Calculated properties

[HSE12s] orthorhombic Zn5Co2La (010) surface (Immm, orthorhombic), 10.8 Å film (remark: doubtful: it includes the strain energy of another functional's geometry): surface energy = 1.15 J/m2